{"formula": "shorted capacitor of monoclinic (P21/c) ZrO2 (001) between RuAl(110) electrodes", "case": "8 cation planes thick, clamped to the polar phase's lattice, twofold axis a along the polar phase's long axis, CsCl-type RuAl strained to fit the film, abrupt single-domain model", "xc": "r²SCAN+rVV10", "remark": "not checked against measurements", "out-of-plane electric field in the film (magnitude) [MV/cm]": 0.5}
{"formula": "shorted FeCAP made of (001)-oriented Pca21 Hf₀.₅Zr₀.₅O₂ and (111)-oriented, titanium-terminated TiN electrodes", "case": "abrupt-interface monodomain model, ordered alloy 8 cation planes thick, TiN (rock salt) epitaxially strained to the film, P vs. cubic fluorite, added O coverage of 1/2 per outermost cation at the upper interface, P toward the upper interface", "xc": "r²SCAN+rVV10", "remark": "not checked against measurements", "out-of-plane electric field in the film (negative if it opposes the polarization) [MV/cm]": -2.2}
{"formula": "short-circuited Ti(0001)/wurtzite Zn₀.₆₇Mg₀.₃₃O(0001)/Ti(0001) capacitor", "case": "monodomain ordered-alloy slab of 8 cation planes, minority cations forming zigzag chains, hcp Ti strained to be commensurate with the slab", "xc": "r²SCAN+rVV10", "remark": "not checked against measurements; an electrode reconstructed; an interface reacted; a band edge is near the Fermi level in r2SCAN+rVV10, so carriers may spill into the film", "out-of-plane electric field in the film (negative if it opposes the polarization) [MV/cm]": 1.5}
{"formula": "polar Pca2_1 ZrO₂(001) slab between the (111) faces of two silver electrodes shorted together", "case": "film: 8 cation layers, single domain, electrodes: FCC Ag strained to film, interfaces: abrupt, polarization reference: cubic fluorite", "xc": "r²SCAN+rVV10", "remark": "not checked against measurements; the electrode is strained by up to 5.3%", "out-of-plane electric field in the film (negative if it opposes the polarization) [MV/cm]": 0.1}
{"formula": "shorted FeCAP made of (001)-oriented Pca21 Hf₀.₅Zr₀.₅O₂ and (100)-oriented, oxygen-terminated RuO₂ electrodes", "case": "8 cation planes thick, ordered alloy, rutile RuO2 strained to fit the film, abrupt single-domain model, polarization counted from cubic fluorite, with 1/2 O removed and 1/2 F added for each outermost cation at its top interface, polarized toward the top interface", "xc": "PBEsol on r²SCAN+rVV10 geometries", "remark": "not checked against measurements; an electrode reconstructed", "out-of-plane electric field in the film (negative if it opposes the polarization) [MV/cm]": -7.1}
{"formula": "shorted thin-film capacitor of wurtzite-structured Ga₀.₆₇Sc₀.₃₃N(0001) with N-terminated ZrN(111) as top and bottom electrodes", "case": "8 cation layers thick, ordered alloy with minority cations in zigzag chains, rock-salt ZrN strained to match the film, abrupt interfaces, single domain", "xc": "LDA on r²SCAN+rVV10 geometries", "remark": "not checked against measurements; an electrode reconstructed", "out-of-plane electric field in the film (negative if it opposes the polarization) [MV/cm]": -7.9}
{"formula": "polar Pca2_1 ZrO₂(111) slab between the (0001) faces of two ruthenium electrodes shorted together", "case": "6 cation planes thick, hcp Ru strained to fit the film, abrupt single-domain model, polarization counted from cubic fluorite, with 1/2 O removed for each outermost cation at its top interface, polarized toward the top interface", "xc": "TASK on r²SCAN+rVV10 geometries", "remark": "not checked against measurements", "out-of-plane electric field in the film (negative if it opposes the polarization) [MV/cm]": -1.0}
{"formula": "shorted MIM capacitor with a wurtzite Al₀.₆₇Sc₀.₃₃N(0001) dielectric and Pt(111) electrodes", "case": "8 cation planes thick, ordered alloy with zigzag chains of the rarer cation, fcc Pt strained to fit the film, single domain, with In in place of all the outermost cations at its top interface, polarized away from the top interface", "xc": "r²SCAN+rVV10", "remark": "not checked against measurements; an interface reacted", "out-of-plane electric field in the film (negative if it opposes the polarization) [MV/cm]": -2.7}
{"formula": "a shorted capacitor of wurtzite Al0.86Sc0.14N (0001) between Mo-ended MoN(0001) electrodes", "case": "8 cation planes thick, ordered alloy with zigzag chains of the rarer cation, NiAs-type MoN strained to fit the film, abrupt single-domain model", "xc": "TASK on r²SCAN+rVV10 geometries", "remark": "not checked against measurements", "out-of-plane electric field in the film (negative if it opposes the polarization) [MV/cm]": 3.6}
{"formula": "polar Pca2_1 HfO₂(111) slab between the (0001) faces of two ruthenium electrodes shorted together", "case": "6 cation planes thick, hcp Ru strained to fit the film, abrupt single-domain model, polarization counted from cubic fluorite, with 1 O removed for each outermost cation at its top interface, polarized toward the top interface", "xc": "RPBE on r²SCAN+rVV10 geometries", "remark": "not checked against measurements", "out-of-plane electric field in the film (negative if it opposes the polarization) [MV/cm]": -2.3}
{"formula": "short-circuited oxide capacitor of tetragonal PbTiO₃ (001) (P4mm) on SrRuO₃(001) and under SrMoO₃(001), both electrodes with SrO termination", "case": "17 cation planes thick, ending in TiO2, cubic perovskite SrRuO3 and cubic perovskite SrMoO3 strained to fit the film, abrupt single-domain model, polarized away from the top interface", "xc": "LDA on r²SCAN+rVV10 geometries", "remark": "not checked against measurements; carriers spilled into the film in r2SCAN+rVV10, so barriers and fields reflect a pinned band edge, not the interface", "out-of-plane electric field in the film (negative if it opposes the polarization) [MV/cm]": -2.9}
{"formula": "shorted FeCAP made of (001)-oriented Pca21 ZrO₂ and (111)-oriented, titanium-terminated TiN electrodes", "case": "8 cation planes thick, rock-salt TiN strained to fit the film, abrupt single-domain model, polarization counted from cubic fluorite, with 1/2 N added for each outermost cation at its top interface, polarized away from the top interface", "xc": "PBEsol on r²SCAN+rVV10 geometries", "remark": "not checked against measurements; a band edge is near the Fermi level in r2SCAN+rVV10, so carriers may spill into the film", "out-of-plane electric field in the film (negative if it opposes the polarization) [MV/cm]": -3.1}
{"formula": "shorted thin-film capacitor of wurtzite-structured Al₀.₆₇Sc₀.₃₃N(0001) with Ti-terminated TiN(111) as top and bottom electrodes", "case": "8 cation planes thick, ordered alloy with zigzag chains of the rarer cation, rock-salt TiN strained to fit the film, single domain, with Al in place of the metal of the electrode's first plane at its top interface, polarized away from the top interface", "xc": "PBEsol on r²SCAN+rVV10 geometries", "remark": "not checked against measurements; the electrode is strained by up to 5.6%; an interface reacted", "out-of-plane electric field in the film (negative if it opposes the polarization) [MV/cm]": 6.2}
{"formula": "a shorted capacitor of polar (Pca21) Hf0.5Zr0.5O2 (001) between RuAl(110) electrodes", "case": "8 cation planes thick, ordered alloy, CsCl-type RuAl strained to fit the film, abrupt single-domain model, polarization counted from cubic fluorite, with 1 O removed for each outermost cation at its top interface, polarized away from the top interface", "xc": "RPBE on r²SCAN+rVV10 geometries", "remark": "not checked against measurements", "out-of-plane electric field in the film (negative if it opposes the polarization) [MV/cm]": 1.6}
{"formula": "short-circuited Co(0001)/wurtzite ZnO(0001)/Co(0001) capacitor", "case": "N = 8 cation planes, hexagonal close-packed Co strained to the film, sharp interfaces, monodomain", "xc": "LDA on r²SCAN+rVV10 geometries", "remark": "not checked against measurements; an electrode reconstructed; carriers spilled into the film in r2SCAN+rVV10, so barriers and fields reflect a pinned band edge, not the interface", "out-of-plane electric field in the film (negative if it opposes the polarization) [MV/cm]": 3.9}
{"formula": "polar Pca2_1 Hf₀.₅Zr₀.₅O₂(001) slab between the (110) faces of two molybdenum electrodes shorted together", "case": "8 cation layers, chemically ordered alloy, +2% biaxial epitaxial strain, body-centered cubic Mo strained into lattice match with the film, sharp-interface monodomain model, P relative to Fm-3m fluorite", "xc": "PBEsol on r²SCAN+rVV10 geometries", "remark": "not checked against measurements", "out-of-plane electric field in the film (negative if it opposes the polarization) [MV/cm]": 0.9}
{"formula": "short-circuited WN(0001)/Al₀.₈₆Sc₀.₁₄N(0001)/WN(0001) capacitor with a wurtzite film and N-terminated electrodes", "case": "film thickness: 8 cation planes, alloy order: zigzag minority-cation chains, electrodes: NiAs-type WN strained to the film, interfaces: abrupt, single domain", "xc": "PBEsol on r²SCAN+rVV10 geometries", "remark": "not checked against measurements; an electrode reconstructed", "out-of-plane electric field in the film (negative if it opposes the polarization) [MV/cm]": 1.6}
{"formula": "short-circuited capacitor of tetragonal P42/nmc HfO₂(100) with Ta-terminated TaN(111) electrodes", "case": "8 cation planes thick, polar-phase lattice imposed, pseudocubic Miller indices, fourfold axis in the interface plane along the polar phase's long axis, rock-salt TaN strained to the film, atomically sharp single-domain model", "xc": "r²SCAN+rVV10", "remark": "not checked against measurements; an electrode reconstructed", "out-of-plane electric field in the film (magnitude) [MV/cm]": 0.1}
{"formula": "a shorted capacitor of polar (Pca21) HfO2 (001) between Re(0001) electrodes", "case": "8 cation planes thick, hcp Re strained to fit the film, abrupt single-domain model, polarization counted from cubic fluorite", "xc": "PBEsol on r²SCAN+rVV10 geometries", "remark": "not checked against measurements; the electrode is strained by up to 5.3%", "out-of-plane electric field in the film (negative if it opposes the polarization) [MV/cm]": 7.2}
{"formula": "bottom W(110) / wurtzite Al₀.₆₇Sc₀.₃₃N (0001) / top Al(111) capacitor at short circuit", "case": "8 cation planes thick, ordered alloy with zigzag chains of the rarer cation, bcc W and fcc Al strained to fit the film, abrupt single-domain model, polarized toward the top interface", "xc": "RPBE on r²SCAN+rVV10 geometries", "remark": "not checked against measurements", "out-of-plane electric field in the film (negative if it opposes the polarization) [MV/cm]": 1.2}
{"formula": "tetragonal PbZr₀.₅Ti₀.₅O₃(001) thin film (space group P4mm) with palladium (001) top and bottom electrodes shorted together", "case": "17 metal-cation planes, (Zr,Ti)O₂-ended, ordered alloy, fcc Pd coherently strained to the film, abrupt and single-domain", "xc": "TASK on r²SCAN+rVV10 geometries", "remark": "not checked against measurements; sensitive to spin", "out-of-plane electric field in the film (negative if it opposes the polarization) [MV/cm]": -4.1}
{"formula": "a shorted capacitor of wurtzite AlN (0001) between Pd(001) electrodes", "case": "8 cation planes thick, fcc Pd strained to fit the film, abrupt single-domain model", "xc": "r²SCAN+rVV10", "remark": "not checked against measurements", "out-of-plane electric field in the film (negative if it opposes the polarization) [MV/cm]": -2.7}
{"formula": "polar Pca2_1 ZrO₂(001) slab between the (0001) faces of two zirconium electrodes shorted together", "case": "monodomain layer 8 cation planes thick, abrupt junctions, hcp Zr strained to be commensurate with it, P taken as the difference from cubic fluorite", "xc": "LDA on r²SCAN+rVV10 geometries", "remark": "not checked against measurements; the electrode is strained by up to 6.2%; an electrode reconstructed", "out-of-plane electric field in the film (negative if it opposes the polarization) [MV/cm]": -0.7}
{"formula": "a shorted capacitor of polar (Pca21) Hf0.5Zr0.5O2 (111) between Rh(111) electrodes", "case": "6 cation planes thick, ordered alloy, fcc Rh strained to fit the film, abrupt single-domain model, polarization counted from cubic fluorite, with 1/2 O added and 1/2 H added for each outermost cation at its top interface, polarized toward the top interface", "xc": "PBEsol on r²SCAN+rVV10 geometries", "remark": "not checked against measurements", "out-of-plane electric field in the film (negative if it opposes the polarization) [MV/cm]": 2.5}